interstitial O in the subsurface of Al-terminated RuAl(100), adsorbate density 5.6 O nm⁻² (4/cell), lowest-energy subsurface position of the weakest-bound atom for depths down to 2.15 Å, remaining adsorbates on the surface; RPBE on rescaled rev-vdW-DF2 geometries (remark: the same calculation in rev-vdW-DF2 missed its lab check on pure metals; metastable, as a structure with another adatom moved lies lower); energy relative to O on the surface: 2.92 eV
interstitial O atom beneath the Pd(111) surface, least strongly bound atom of the O adlayer (15.1 nm⁻², 9 per cell), lowest-energy site at a depth of 2.15 to 4.3 Å, other adatoms remaining on the surface; BEEF-vdW on rescaled rev-vdW-DF2 geometries (remark: the same calculation in rev-vdW-DF2 missed its lab check on pure metals; metastable, as a structure with a displaced host atom lies over 1 eV lower; reference state: metastable, as a structure with a displaced host atom lies over 1 eV lower); energy relative to O on the surface: -0.61 eV
subsurface O interstitial in Al-terminated γ-TiAl(110), indices of the four-atom cell, the most weakly bound atom of an adsorbed layer of 10.2 O atoms/nm² (7 per cell), with the others left on the surface, most stable site 2.15 to 5 Å deep; r2SCAN+rVV10 on rescaled rev-vdW-DF2 geometries (remark: the same calculation in rev-vdW-DF2 missed its lab check on pure metals; the slab may have a lower magnetic state); energy relative to O on the surface: 0.69 eV
interstitial O atom in the subsurface layers of the Co/Si-terminated CoSi(100) slab, adsorbate density 5.1 O nm⁻² (4/cell), lowest-energy subsurface position of the weakest-bound atom for depths down to 2.15 Å, remaining adsorbates on the surface; BEEF-vdW on rescaled rev-vdW-DF2 geometries (remark: the same calculation in rev-vdW-DF2 missed its lab check on pure metals); energy relative to O on the surface: 1.73 eV